The reaction Mo(CO)5* + H2 → Mo(CO)5(H2) (which leaves the surface) on methylated amorphous SiO2 (a model of SiOCH), with 2.8 Si-CH3 and 1.4 OH per nm², carrying the product of Mo(CO)6 → Mo(CO)5* + CO (cell footprint 1.45 nm²) was studied in r²SCAN+rVV10 (remark: one patch of a glass that a learned potential made; the slab may have a lower form), where its Mo-H distance at the transition state (a bond that the reaction forms) equals 2.82 Å, its Mo-O distance at the transition state (a bond that the reaction breaks) equals 3.10 Å, its lower bound on the transition state's imaginary frequency equals 137 cm-1 and its zero-point correction to the transition-state energy (relative to the separated reactants) equals 0.07 eV.